CaSc2O4 in Cmcm / r2SCAN / hole mass (along c) 0.77 m_e / hole mass (along b) 6.0 m_e / hole mass (along a) 8.4 m_e
Co₄GaHf in F4̄3m / r2SCAN / colour CIELAB (L*) 82 / colour CIELAB (a*) 2 / colour CIELAB (b*) 5 / colour CIELAB (C*) 5
C15 NpRu₂ / r2SCAN / theoretical band gap with spin-orbit coupling 0.00 eV
Ga₇Ir₂Y₃ in Cmmm / r2SCAN / mean Bader charge (Y) 1.69 e / mean Bader charge (Ir) -1.73 e / mean Bader charge (Ga) -0.23 e
Fe₄MnTi₃ in P4/mmm / r2SCAN / colour CIELAB (L*) 75 / colour CIELAB (a*) 2 / colour CIELAB (b*) 0.00 / colour CIELAB (C*) 2
Pd₂S₃Tl in R3̄m / r2SCAN / field gradient Vzz (Tl) -14.9 ×10²¹ V/m² / field gradient's asymmetry (Tl) 0.00 / field gradient Vzz (S) -3.47 ×10²¹ V/m² / field gradient's asymmetry (S) 0.33 / quadrupole coupling size (S) 5.82 MHz / highest NQR line (S) 2.96 MHz
AlCuP₂Rb₂ in Ibam / r²SCAN+rVV10 shifted to the HSE06 gap / refractive index at 589 nm (along a) 3.16 / refractive index at 589 nm (along b) 2.88 / refractive index at 589 nm (along c) 3.21
Bi₅CaIn₂ in I4/mmm / r²SCAN+rVV10 / quadrupole coupling size (In) 38.5 MHz / highest NQR line (In) 6.10 MHz
AlSe₂Sn in I4/mcm / r²SCAN+rVV10 / electrons per atom (filled shells, Al 3p) 1.7 / electrons per atom (filled shells, Sn 5s) 1.8 / band centre from the Fermi level (filled shells, Sn 5s) -7.24 eV / electrons per atom (filled shells, Sn 5p) 2.0 / band centre from the Fermi level (filled shells, Sn 5p) -4.08 eV / electrons per atom (filled shells, Se 4p) 4.5
ordered Mg₀.₅Cd₂.₅PCl₃ in P3̄m1 / r²SCAN+rVV10 / distance to the next valence band 0.04 eV
Au₃Ca₂Ga₂ in C2/m / r2SCAN / colour CIELAB (L*) 83 / colour CIELAB (a*) -1 / colour CIELAB (b*) 3 / colour CIELAB (C*) 3
PoRuSb in P2₁/c / r2SCAN / field gradient Vzz (Ru) -6.15 ×10²¹ V/m² / field gradient's asymmetry (Ru) 0.37 / quadrupole coupling size (Ru) 68.4 MHz / highest NQR line (Ru) 20.0 MHz / field gradient Vzz (Sb) 29.9 ×10²¹ V/m² / field gradient's asymmetry (Sb) 0.34
olivine GeMgMnO₄ / HSE06 / theoretical least direct gap 3.43 eV
GaGeMn₂Ru₄ in R3̄m / r2SCAN / reflectance (450 nm) 55 % / reflectance (550 nm) 55 % / reflectance (633 nm) 54 % / reflectance (650 nm) 54 %
AuBi₃Ni in P2₁/m / r²SCAN+rVV10 / nearest neighbours (Ni–Ni) 2.58 Å / nearest neighbours (Ni–Bi) 2.72 Å / nearest neighbours (Au–Bi) 2.91 Å
LaYO₃ (lanthanum yttrium oxide) in Ibca / HSE06 / theoretical least direct gap 5.23 eV / theoretical band gap with spin-orbit coupling 5.21 eV
Mg₄Sc₃Y in P4/mmm / r2SCAN / volume 24.4 Å³/atom
Dy₂Si₂O₇ (dysprosium disilicate) in P1̄ / r2SCAN / mean Bader basin volume (Dy) 13.2 Å³ / mean Bader basin volume (Si) 2.8 Å³ / mean Bader basin volume (O) 14.1 Å³
CaBe2P2 in P-3m1 / r2SCAN / bulk modulus 85 GPa
F₂Na₂O₅U₂ in I4/mmm / r²SCAN+U / volume 16.8 Å³/atom
Ga₃Ni₂Pt₃ in P6₃/mcm / r2SCAN / unscreened plasma energy of free electrons 3.93 eV / least unscreened plasma energy over polarisations 3.63 eV / lowest plasmon 17.94 eV / plasmonic quality −ε1/ε2 at 633 nm 0.14 / sunlight absorbed by an opaque piece 44 % / daylight through a 10 nm film 28 %
Fr₂GeSe₃ in C2/m / r²SCAN+rVV10 / energy above hull 0.0 meV/atom / density 5.42 g/cm³ / formation energy with spin-orbit coupling -1.029 eV/atom
BiIn₂Se₄ in Imma / r²SCAN+rVV10 / field gradient Vzz (Bi) -16.4 ×10²¹ V/m² / field gradient's asymmetry (Bi) 0.08 / quadrupole coupling size (Bi) 167 MHz / highest NQR line (Bi) 27.9 MHz
As₂EuZn₂ in P3̄m1 / r2SCAN / bulk modulus 63 GPa